{"formula": "Tl2P2S6", "sg": "Immm", "xc": "r2SCAN+rVV10", "bulk modulus [GPa]": 21}